monolayer H-MoTe2 on a polar monolayer of CuInP2S6, √3×√3 on 1×1 cells, rotated by 30°, the polar layer strained to fit, the polar layer's dipole towards H-MoTe2, which lies on its side with the Cu; r²SCAN+rVV10 (remark: not checked against measurements); valence band maximum relative to the vacuum above (at Γ in the supercell's folded zone) -5.079 eV; projected weight of the highest-energy valence band state on layer 1 from the bottom 0.00 %; projected weight of the highest-energy valence band state on layer 2 from the bottom 100 %; conduction band edge position at the folded-zone centre, referred to the vacuum above the upper surface -3.889 eV; proportion of the conduction-band-edge state localised in layer 1 from the bottom 0.00 %; proportion of the conduction-band-edge state localised in layer 2 from the bottom 100 %
vdW heterobilayer (top layer PtSe₂, bottom layer GaSe, parallel alignment, AbbA BcA stacking), sites labeled bottom to top, uppercase for anions and lowercase for cations, strained to the same lattice parameter; optB86b-vdW (remark: not checked against measurements); VBM relative to the vacuum level above -5.620 eV; E_CBM w.r.t. the vacuum above the top surface -4.502 eV
5-layer stack of WS2 in AbA BcB CbC BaB AbA stacking, atomic planes listed from the bottom, A/B/C for anions and a/b/c for cations; r²SCAN+rVV10 (remark: not checked against measurements); zone-center VBM energy with the top-side vacuum level set to zero -5.362 eV; projected weight of the highest-energy valence band state on layer 1 from the bottom 3 %; projected weight of the highest-energy valence band state on layer 2 from the bottom 16 %; projected weight of the highest-energy valence band state on layer 3 from the bottom 35 %; projected weight of the highest-energy valence band state on layer 4 from the bottom 36 %; projected weight of the highest-energy valence band state on layer 5 from the bottom 10 %
stack of α-In2Se3 (fourfold side up), α-In2Se3 (fourfold side down) and α-In2Se3 (fourfold side down) (bottom to top) in AcBbA CbBaC AbBcA stacking, atomic planes listed from the bottom, A/B/C for anions and a/b/c for cations; rev-vdW-DF2 with spin-orbit coupling (remark: not checked against measurements; rough, as the gap is nearly or fully closed); VBM vs. upper vacuum level (at 0.30 of Γ→M) -6.456 eV; projected weight of the highest-energy valence band state on layer 1 from the bottom 0.00 %; projected weight of the highest-energy valence band state on layer 2 from the bottom 0.00 %; projected weight of the highest-energy valence band state on layer 3 from the bottom 100 %; vacuum-aligned CBM at fractional position 0.08 along Γ→K (top-side vacuum reference) -6.471 eV; proportion of the conduction-band-edge state localised in layer 1 from the bottom 1 %
1L-MoSe₂/1L-WSe₂/1L-MoSe₂ (AbA BaB AbA), sites labeled bottom to top, uppercase for anions and lowercase for cations, strained to the same lattice parameter; rev-vdW-DF2 with spin-orbit coupling (remark: not checked against measurements); VBM at K relative to the vacuum level above -5.145 eV; projected weight of the highest-energy valence band state on layer 1 from the bottom 2 %; projected weight of the highest-energy valence band state on layer 2 from the bottom 96 %; projected weight of the highest-energy valence band state on layer 3 from the bottom 2 %; vacuum-aligned CBM at fractional position 0.53 along Γ→K (top-side vacuum reference) -4.218 eV; proportion of the conduction-band-edge state localised in layer 1 from the bottom 30 %
SnS-type GeS monolayer, uniaxial strain ε = -2% (zigzag), other in-plane axis fixed, optimized from a polar initial guess; DFT-LDA (remark: not checked against measurements); VBM relative to the vacuum level above -4.488 eV; E_CBM w.r.t. the vacuum above the top surface -3.572 eV
bilayer of α-In2Se3-type In2S3 (fourfold side down) in AbBcA BcCaB stacking, atomic planes listed from the bottom, A/B/C for anions and a/b/c for cations; optB86b-vdW (remark: not checked against measurements; rough, as the gap is nearly or fully closed; a layer's own planes slip at some shifts, so it may keep its form only by symmetry); VBM relative to the vacuum level above -7.157 eV; E_CBM w.r.t. the vacuum above the top surface -7.142 eV
parallel-stacked MoS₂/WS₂/MoS₂ sandwich structure (AbA BcB AbA), sites labeled bottom to top, uppercase for anions and lowercase for cations, strained to the same lattice parameter; rev-vdW-DF2 with spin-orbit coupling (remark: not checked against measurements); zone-center VBM energy with the top-side vacuum level set to zero -5.457 eV; projected weight of the highest-energy valence band state on layer 1 from the bottom 17 %; projected weight of the highest-energy valence band state on layer 2 from the bottom 66 %; projected weight of the highest-energy valence band state on layer 3 from the bottom 17 %; vacuum-aligned CBM at fractional position 0.53 along Γ→K (top-side vacuum reference) -4.448 eV; proportion of the conduction-band-edge state localised in layer 1 from the bottom 37 %
film of 4 WSe₂ monolayers stacked AbA, BcB, CaC, AcA from bottom to top, atomic planes listed from the bottom, A/B/C for anions and a/b/c for cations; rev-vdW-DF2 with spin-orbit coupling (remark: not checked against measurements); zone-center VBM energy with the top-side vacuum level set to zero -5.074 eV; projected weight of the highest-energy valence band state on layer 1 from the bottom 5 %; projected weight of the highest-energy valence band state on layer 2 from the bottom 31 %; projected weight of the highest-energy valence band state on layer 3 from the bottom 50 %; projected weight of the highest-energy valence band state on layer 4 from the bottom 15 %; vacuum-aligned CBM at fractional position 0.56 along Γ→K (top-side vacuum reference) -4.137 eV
AA-stacked bilayer 1T-PtS₂, atomic planes listed from the bottom, A/B/C for anions and a/b/c for cations; optB86b-vdW (remark: not checked against measurements); VBM relative to the vacuum level above -5.810 eV; E_CBM w.r.t. the vacuum above the top surface -4.939 eV
parallel bilayer ZrSe₂ with AbC BcA stacking, atomic planes listed from the bottom, A/B/C for anions and a/b/c for cations; DFT-LDA (remark: not checked against measurements; rough, as the gap is nearly or fully closed); VBM relative to the vacuum level above -5.618 eV; E_CBM w.r.t. the vacuum above the top surface -5.547 eV
SnS-type SnSe monolayer, uniaxial strain ε = +4% (zigzag), other in-plane axis fixed, optimized from a polar initial guess; DFT-LDA (remark: not checked against measurements; the polar form is unstable; another form is lower than the polar one); VBM relative to the vacuum level above -4.444 eV; E_CBM w.r.t. the vacuum above the top surface -3.957 eV
5-layer stack of GaSe in AbbA CaaC AbbA CaaC AbbA stacking, atomic planes listed from the bottom, A/B/C for anions and a/b/c for cations; rev-vdW-DF2 with spin-orbit coupling (remark: not checked against measurements); E_VBM relative to the top-surface vacuum level, at k = Γ + 0.07(K − Γ) -5.363 eV; projected weight of the highest-energy valence band state on layer 1 from the bottom 10 %; projected weight of the highest-energy valence band state on layer 2 from the bottom 24 %; projected weight of the highest-energy valence band state on layer 3 from the bottom 31 %; projected weight of the highest-energy valence band state on layer 4 from the bottom 24 %; projected weight of the highest-energy valence band state on layer 5 from the bottom 10 %
single-layer InSe on top of polar single-layer α-In₂Se₃, 1×1 InSe on the tetrahedral side of a 1×1 polar layer strained to match, P toward InSe; rev-vdW-DF2 (remark: not checked against measurements); VBM relative to the vacuum level above -5.285 eV; E_CBM w.r.t. the vacuum above the top surface -4.869 eV
5-layer stack of BN in Ab Ca Bc Cb Bc stacking, atomic planes listed from the bottom, A/B/C for anions and a/b/c for cations; HSE06 on r²SCAN+rVV10 geometries (remark: not checked against measurements); E_VBM relative to the top-surface vacuum level, at k = Γ + 0.93(K − Γ) -6.623 eV; projected weight of the highest-energy valence band state on layer 1 from the bottom 0.00 %; projected weight of the highest-energy valence band state on layer 2 from the bottom 1 %; projected weight of the highest-energy valence band state on layer 3 from the bottom 21 %; projected weight of the highest-energy valence band state on layer 4 from the bottom 44 %; projected weight of the highest-energy valence band state on layer 5 from the bottom 33 %
NbOI₂-type NbOCl₂ monolayer, biaxial strain of +4%, optimized from a polar starting geometry; GGA-PBEsol (remark: not checked against measurements); VBM relative to the vacuum level above -5.799 eV; E_CBM w.r.t. the vacuum above the top surface -4.781 eV